First-principles data

1. monoclinic HfO2 (P21/c), La on Hf's site next to interstitial Li, charge +2, spin 1, about C1 symmetry, nucleus: O with 1 Li at 2.03 Å, 2 Hf at 2.08 to 2.30 Å, 1 O at 2.22 Å and 1 La at 2.38 Å, with the most spin: r2SCAN on HSE06 geometries ¹⁷O NQCC -7.94 MHz, spin-up minus spin-down electron count in the atom's Voronoi cell 0.495 electrons
2. aqueous cleavage of the Si-O bond of Si(OH)3-OSO2OH (a cluster model of SiO2 in sulfuric acid) by HO2⁻ (keeping its O-O bond), with 3 extra explicit water molecules and 1 M etchant, via an associative route: ωB97M-V/SMD//B3LYP-D4 (remark: this method missed its lab check) electronic energy of the post-reactive complex measured from the reactants at infinite separation -193.7 kJ mol⁻¹
3. formation of Zn(C<sub>2</sub>H<sub>5</sub>)* and C<sub>2</sub>H<sub>5</sub>* from Zn(C<sub>2</sub>H<sub>5</sub>)<sub>2</sub>* on the (0001) facet of Ru already carrying 4.9 C<sub>2</sub>H<sub>5</sub>* per nm², lateral cell area: 1.02 nm²: harmonic transition-state theory on RPBE//rev-vdW-DF2 (remark: the layer has a lower arrangement that the search missed; the search may have missed a lower arrangement of the layer; no saddle, as the path falls straight to the products; may be too fast, as any rise to the separated fragments isn't counted) log10(reaction probability per collision from the gas) at 300 °C, site blocking by the layer ignored -15.1
4. Ge4Se3S (P-1), H on Se's site, an ordered alloy, on the 2i site with 3 Ge neighbours at a mean 2.57 Å, in the growth that favours it most, with chemical potentials relative to the elements of -0.71 eV for H and -0.48 eV for Se: r2SCAN+rVV10 with HSE06 band edges (remark: not checked against measurements) formation energy at the VBM for charge state +1 1.77 eV, formation energy at the VBM for charge state 0 2.52 eV, formation energy at the VBM for charge state -1 2.88 eV, defect formation energy E^f for a mid-gap Fermi level 2.15 eV
5. interstitially incorporated Zn in amorphous SnO<sub>2</sub>, Fermi energy at midgap: PBEsol on r2SCAN geometries (remark: not checked against measurements; a learned potential made the glass) thermodynamically stable charge state 2 e
6. hydroxylated α-Al2O3(0001), with 15.3 bridging OH per nm², band of the antisymmetric deformation of CH3 bonded to C (mixed with the scissor of CH2 bonded to C and Ru; C-C stretch of C bonded to three C and Ru; 6 modes per cell) at the reacting site after the step Ru(dmbd)(CO)3 → Ru(dmbd)(CO)2* + CO (dmbd = 2,3-dimethylbutadiene), 1.4 nm² cell: rev-vdW-DF2 (remark: not checked against measurements; the product may have lower forms) infrared band strength per cell for out-of-plane polarisation 13 km/mol
7. hexagonal La<sub>2</sub>O<sub>3</sub> (P-3m1), Cr<sub>La</sub> center, total magnetization (μB): 4 for q = -1, 5 for q = -2, metastable minimum for q = -1: DD-r2SCAN (remark: one charge is never the lowest (negative U); the spin is unsure; such values missed their lab check) structural relaxation energy of the q = -1 state from the atomic positions of the q = -2 state 1.46 eV, Huang–Rhys factor in charge state -1, starting from the geometry of charge state -2 41, effective mode energy in charge state -1, one-dimensional -1/-2 configuration coordinate 32 meV, structural relaxation energy of the q = -2 state from the atomic positions of the q = -1 state 1.08 eV, Huang–Rhys factor in charge state -2, starting from the geometry of charge state -1 40, effective mode energy in charge state -2, one-dimensional -1/-2 configuration coordinate 22 meV
8. the reaction Co(iPr-amd)2* → Co(iPr-amd)* + iPr-amd* on Si-terminated CoSi2(111) precovered with 4.0 I per nm², 1.49 nm² cell, iPr-amd: N,N'-diisopropylacetamidinate: rev-vdW-DF2 (remark: this method missed its lab check on clean surfaces' barriers; a lower path may have been missed) reaction barrier measured from the adsorbed reactant 1.61 eV
9. initially bare MgO(100), then modified (O replaced by 2 Cl: 0.7 per nm²), recoil ejection of Mg from the surface, kick along the outward normal to the Mg atom, which has 4 Mg-O and 1 Mg-Cl bonds to the surface and lies 2.45 Å below the highest atom, 1.41 nm² cell at 0 K, one trajectory after a recoil of 12.66 eV: r2SCAN molecular dynamics out-of-plane kinetic energy of the magnesium atom at 5.43 fs 11.87 eV, out-of-plane kinetic energy of the magnesium atom at 11.16 fs 10.11 eV, out-of-plane kinetic energy of the magnesium atom at 16.38 fs 8.23 eV, out-of-plane kinetic energy of the magnesium atom at 23.49 fs 5.84 eV, out-of-plane kinetic energy of the magnesium atom at 32.1 fs 3.84 eV, out-of-plane kinetic energy of the magnesium atom at 40.68 fs 2.87 eV
10. initially bare Al(111), then modified (added F: 21.8 per nm²), recoil ejection of F from the surface, kick along the outward normal to the F atom, which has 2 F-Al bonds to the surface and is outermost, 0.83 nm² cell at 0 K, one trajectory after a recoil of 9.782 eV: r2SCAN molecular dynamics (remark: the fragment may still share charge with the slab where its flight was stopped) largest force drawing F back toward the surface 4.25 eV/Å, height gained by the fluorine atom at the force maximum 0.80 Å, off-normal flight angle at the point of F escape 9 deg, kinetic energy of the outgoing fluorine atom transverse to the surface normal as it comes free 0.05 eV, slab kinetic energy as the F atom clears the surface 1.05 eV, maximum displacement magnitude among slab atoms when the F recoil has just cleared the surface 0.72 Å
11. reaction Ir(EtCp)(cod)* → Ir(cod)* + (EtCp)* on Ir(211) precovered with 7.7 NH per nm², 1.82 nm² cell, cod: 1,5-cyclooctadiene: harmonic transition-state theory on rev-vdW-DF2 (remark: this method missed its lab check on clean surfaces' barriers; an adsorbed state may be short-lived; the saddle has no imaginary mode on a rigid slab; DFT didn't follow the whole path; may be too fast, as any rise to the separated fragments isn't counted) 200 °C forward rate constant, log10(k/s⁻¹) 0.9, 300 °C forward rate constant, log10(k/s⁻¹) 3.1, 400 °C forward rate constant, log10(k/s⁻¹) 4.6
12. the reaction AlH(CH3)2* → Al(CH3)2* + H* on Al-terminated Al3Ta(110) precovered with 5.7 I per nm², 1.4 nm² cell: RPBE//rev-vdW-DF2 (remark: this method puts whole depositions too far uphill; an adsorbed state may be short-lived) surface reaction energy ΔE, each adsorbate in its own cell -0.92 eV
13. InAs (F-43m) with Hg on 3.12% of the In sites (5.6×10²⁰ cm⁻³), periodic array of neutral dopants, at the undoped r2SCAN+rVV10 lattice: r2SCAN (remark: the same calculation in HSE06 missed its lab check) relative spin-orbit correction to the hole conductivity mass (host bands held rigid, equal hole density) 24 %
14. ZnF<sub>2</sub>(110) slab with one more ZnF<sub>2</sub> unit, ligand transfer F* + Sn(acac)2 → acac* + SnF(acac), which hands acac to the added Zn atom (originally bonded to 5 F), A = 1.65 nm² per surface cell: r2SCAN+rVV10 (remark: this method missed its lab check on barriers; a higher saddle may lie on the way; a lower path may exist; the saddle covers only a later part of the step) activation barrier from the start of the path 0.93 eV, relative energy of the transition state, with the separated reactants as zero -1.28 eV
15. CH3CN adsorbed on Al/Co-terminated CoAl(110) precovered with 14.3 Al per nm², 0.91 nm² cell: RPBE//rev-vdW-DF2 (remark: the same calculation in rev-vdW-DF2 missed its lab check on clean surfaces) adsorption energy E<sub>ads</sub> (negative = bound) -0.54 eV, coverage-induced change in adsorption energy from the clean surface (positive if weaker) 0.63 eV
16. perovskite PbTiO3, (110) film at 0% biaxial strain, space group P1, pseudocubic axes a ≤ b: PBEsol on r2SCAN+rVV10 geometries (remark: not checked against measurements) a-axis Born effective charge averaged over the Pb atoms 3.76 e, avg. Pb Born effective charge (BEC, bb component) 3.49 e, average dynamical effective charge of lead in the c direction 3.73 e, a-axis Born effective charge averaged over the Ti atoms 6.33 e, avg. Ti Born effective charge (BEC, bb component) 5.42 e, average dynamical effective charge of titanium in the c direction 5.93 e
17. the reaction ZrI4* + AlCl2* → AlCl2I* + ZrI3* on Al-terminated D023-ZrAl3(110): rev-vdW-DF2 (remark: this method puts whole depositions too far uphill) surface reaction energy ΔE, each adsorbate in its own cell 0.19 eV
18. amorphous In-Ga-Zn oxide (In:Ga:Zn = 1:3:6), Ga atom (with a share of the trapped electrons; neighbours O at 1.90, 1.92 and 1.96 Å; nearest metal Zn at 2.43 Å; 3.41 Å from the defect) at interstitial H (charge -1; as a hydroxyl; nearest metals Ga at 2.5 Å, Zn at 2.5 Å, In at 3.0 Å, In at 3.0 Å and Ga at 3.0 Å): LAK on r2SCAN geometries (remark: such values missed their lab check; a learned potential made the glass; it may ionize in a larger cell; metals trap two of the electrons, and in HSE06 such forms are almost never as stable as charge +1; the sign means little, as η is near 1) gallium-71 quadrupolar coupling C_Q 18.3 MHz, electric-field-gradient (EFG) asymmetry η 0.99
19. amorphous Ga-Zn oxide (Ga:Zn = 1:1), Zn atom (neighbours O at 1.92, 1.99 and 2.04 Å; nearest metal Ga at 2.54 Å; 1.7 Å from the defect) at an O vacancy with one H 2.5 Å away (charge 0; as H on metal; the missing O was bonded to 1 Ga and 2 Zn; the metals nearest to the vacant site are Ga at 1.6 Å, Zn at 1.7 Å, Zn at 2.3 Å, Ga at 3.2 Å and Ga at 3.4 Å): HSE06 on r2SCAN geometries (remark: a learned potential made the glass; this form is never the stable one in HSE06) integrated s spin density within the atom's PAW sphere 0.084 electrons, p-projected spin density integrated over the atomic PAW sphere 0.074 electrons, local d spin magnetization in the PAW sphere 0.006 electrons
20. silicon in place of an ruthenium atom in amorphous Ru<sub>46</sub>W<sub>28</sub>N<sub>26</sub>, sample mean, one value per site: r2SCAN (remark: not checked against measurements; a learned potential made the glass; only 2 sites gave a value; sites were chosen for an easy hop of the host's atom) E<sub>m</sub> (hop into adjacent Ru vacancy) 0.57 eV
21. reaction Ni(EtCp)2(g) + 1/2 [Al(N(CH3)2)3]2(g) → NiAl(s) + 2 cyclo[C(CHCH3)CHCHCHCH](g) + 3/2 HN(CH3)2(g) + 3/2 CH3NCH2(g) + H2(g): optB88-vdW//rev-vdW-DF2 (remark: this method missed its lab check, putting depositions too far uphill) E<sub>elec</sub>(products) − E<sub>elec</sub>(reactants) 3.84 eV, reaction Gibbs energy at 200 °C with all gaseous species at partial pressures of 1 bar -0.07 eV, reaction Gibbs energy at 300 °C with all gaseous species at partial pressures of 1 bar -0.79 eV, reaction Gibbs energy at 400 °C with all gaseous species at partial pressures of 1 bar -1.50 eV
22. initially unpassivated copper (111) surface with bromine adsorbed to an areal density of 18.2 atoms/nm², A = 0.66 nm² per surface cell: rev-vdW-DF2//r2SCAN+rVV10 (remark: a lower structure may exist; a rebuilt layer, which a real surface needn't reach; r2SCAN+rVV10 missed its lab check on level shifts) Φ 5.79 eV, Δφ vs. the unmodified surface 0.73 eV
23. non-crystalline In–Ga–Zn oxide with [In]:[Ga]:[Zn] = 10:1:1, Ga atom (bonded to 4 O; 1.50 Å from the defect) at an O vacancy (charge 0; the missing O was bonded to 2 Ga and 1 Zn; nearest metals Ga at 1.5 Å, Ga at 1.7 Å, Zn at 2.1 Å, Ga at 3.2 Å and In at 3.5 Å): r2SCAN (remark: such values missed their lab check; a learned potential made the glass; it may ionize in a larger cell) gallium-71 quadrupolar coupling C_Q -15.4 MHz, electric-field-gradient (EFG) asymmetry η 0.59
24. non-crystalline In–Ga–Zn oxide with [In]:[Ga]:[Zn] = 3:1:1, In atom (with a share of the trapped electrons; neighbours O at 2.15, 2.17, 2.20, 2.21 and 2.39 Å; nearest metal In at 2.87 Å; 6.51 Å from the defect) at interstitial H (charge -1; as a hydroxyl; nearest metals Ga at 2.4 Å, Ga at 2.4 Å, In at 3.0 Å, In at 3.0 Å and Zn at 3.3 Å): LAK on r2SCAN geometries (remark: such values missed their lab check, which had only other elements; a learned potential made the glass; metals trap two of the electrons, and in HSE06 such forms are almost never as stable as charge +1; includes a lasting rearrangement of the glass) ¹¹⁵In C_Q -121 MHz, electric-field-gradient (EFG) asymmetry η 0.52
25. luzonite-type Ga<sub>0.75</sub>Al<sub>0.25</sub>As, Fe<sub>i</sub> center, alloy with an ordered atomic arrangement: DD-RSH-CAM nearest-neighbor Fe-As distance (charge state +2) 2.52 Å, nearest-neighbor Fe-Ga distance (charge state +1) 2.58 Å, nearest-neighbor Fe-Al distance (charge state 0) 2.57 Å
26. reaction Hf(cyclo[CCHCHCHCH])Cp(NH)Cl* → Hf(cyclo[CCHCHCHCH])(NH)Cl* + (Cp)* on Hf/N-terminated HfN(100): RPBE//rev-vdW-DF2 reaction barrier measured from the adsorbed reactant 1.82 eV
27. indium-doped α-Ga<sub>2</sub>O<sub>3</sub> (R-3c), 6.25% Ga-site substitution, 2.6×10²¹ cm⁻³, neutral dopants in a periodic supercell, undoped r2SCAN lattice parameters, without SOC: TASK on r2SCAN geometries (remark: not checked against measurements) number of free carriers per dopant atom in the host bands 0.00
28. bare Ni(111) surface, etch step HF(g) → F (on 3 Ni) + H (on 3 Ni) (HF breaking its H-F bond), A = 0.83 nm² per surface cell: r2SCAN+rVV10 Bader charge on the reacting F atom in the transition state -0.65 e, Bader charge on the reacting H atom in the transition state 0.13 e
29. bixbyite In<sub>2</sub>O<sub>3</sub>, Mg<sub>In</sub>-Zr<sub>In</sub> complex, charge +1, spin 1/2, on the In site with 6 O at a mean 2.18 Å and the In site with 6 O at a mean 2.19 Å, about C1 symmetry, nucleus: Zr with 6 O at 2.05 to 2.20 Å, part of the defect, 4.98 Å from the atom with the most spin: DD-PBE0 on HSE06 geometries ⁹¹Zr nuclear quadrupole coupling constant (NQCC) 33.9 MHz, spin-up minus spin-down electron count in the atom's Voronoi cell 0.000 electrons
30. Co (P6<sub>3</sub>/mmc), pure shear stress on the (11-22) plane in the [11-2-3] direction: PBEsol relative change in shear-plane spacing at 12.2% shear strain 3.2 %, relative change in shear-plane spacing at 14% shear strain 4.3 %
31. perovskite BaTiO3 with 1 Ca for Ba and 1 Zr for Ti in 8 formula units, one quasi-random cell, stress-free, space group R3m: r2SCAN+rVV10 (remark: not checked against measurements) ECoN(Ca) 8.8, maximum displacement of calcium atoms from their ideal sites 0.40 Å, average Ti bond length 1.940 Å, min. Ti bond length 1.853 Å, ECoN(Ti) 5.1, maximum displacement of titanium atoms from their ideal sites 0.22 Å
32. cubic Y<sub>2</sub>O<sub>3</sub> (Ia-3), Al<sub>Y</sub>-Si<sub>Y</sub> complex, charge 0, spin 1/2, on the Y site with 6 O at a mean 2.28 Å and the Y site with 6 O at a mean 2.28 Å, about C1 symmetry, nucleus: O with 4 Y at 2.22 to 2.37 Å, 2.37 Å from the atom with the most spin: HSE06 (remark: this charge is never the stable one) ¹⁷O hyperfine coupling (A<sub>xx</sub> + A<sub>yy</sub> + A<sub>zz</sub>)/3 -16.8 MHz, anisotropic part b of the ¹⁷O hyperfine interaction (A∥ = a<sub>iso</sub> + 2b) -3.00 MHz, ¹⁷O NQCC -0.94 MHz, EFG asymmetry (V<sub>xx</sub> − V<sub>yy</sub>)/V<sub>zz</sub> 0.43, spin-up minus spin-down electron count in the atom's Voronoi cell 0.059 electrons, PAW-sphere s spin population of the atom 0.002 electrons